Ag3HS2 (space group R-3m) was studied in r2SCAN meta-GGA, where its hole mass (in the ab plane) equals 3.2 m_e and its hole mass (along c) equals 0.29 m_e.
Within r2SCAN meta-GGA, KBrO3 (space group R3m) is found to have a hole mass (in the ab plane) of 2.4 m_e and a hole mass (along c) of 1.1 m_e.
Within r2SCAN meta-GGA, β-Zr2N2S is found to have a hole mass (in the ab plane) of 0.57 m_e and a hole mass (along c) of 0.41 m_e.
Within r2SCAN+U+rVV10, KNiInCl6 (space group P312) is found to have a hole mass (in the ab plane) of 5.2 m_e.
Cs4RuO4 (space group C2/m) was studied in r2SCAN+rVV10, where its hole mass (at 6° from a) equals 11 m_e, its hole mass (along b) equals 20 m_e and its hole mass (at 6° from the normal to the ab plane) equals 42 m_e.
Within r2SCAN meta-GGA, Ba3Cu2F12 (space group Pnnm) is found to have a hole mass (along b) of 20 m_e.
Within r2SCAN meta-GGA, Ba2BiRuO6 (space group P63/mmc) is found to have a hole mass (in the ab plane) of 0.29 m_e and a hole mass (along c) of 3.8 m_e.
Within r2SCAN+rVV10, C14H18F4I2N2S2 (space group P-1) is found to have a hole mass (at 4° from b) of 7.2 m_e and a hole mass (at 7° from the normal to the bc plane) of 16 m_e.
Ra2PbF6 (space group Immm) was studied in r2SCAN meta-GGA, where its hole mass (along a) equals 1.7 m_e and its hole mass (along b) equals 4.4 m_e.
Within r2SCAN+U+rVV10, CeVBr6 (space group C2/m) is found to have a hole mass (at 11° from [10−1]) of 1.8 m_e, a hole mass (at 11° from [101]) of 2.4 m_e and a hole mass (along b) of 4.7 m_e.
Within r2SCAN+rVV10, LiTlTcCl6 (space group P-31c) is found to have a hole mass (in the ab plane) of 3.2 m_e and a hole mass (along c) of 2.2 m_e.
Rb2BaCdSb2 (space group Pmc21) was studied in r2SCAN+rVV10, where its hole mass (along a) equals 0.56 m_e, its hole mass (along c) equals 0.65 m_e and its hole mass (along b) equals 11 m_e.
LaCm3(PO4)4 (space group Cm) was studied in r2SCAN meta-GGA, where its hole mass (at 9° from [101]) equals 20 m_e, its hole mass (along b) equals 27 m_e and its hole mass (at 9° from [10−1]) equals 46 m_e.
NdGaO3 (space group Pnma) was studied in r2SCAN meta-GGA, where its hole mass (along c) equals 2.8 m_e, its hole mass (along a) equals 2.9 m_e and its hole mass (along b) equals 3.5 m_e.
ScCrO4 (space group C2221) was studied in r2SCAN+U, where its hole mass (along a) equals 3.3 m_e, its hole mass (along c) equals 5.3 m_e and its hole mass (along b) equals 6.9 m_e.
Within r2SCAN+U, VO2 (space group P-1) is found to have a hole mass (at 22° from the normal to the bc plane) of 3.6 m_e, a hole mass (at 3° from [01−1]) of 7.6 m_e and a hole mass (at 12° from [111]) of 20 m_e.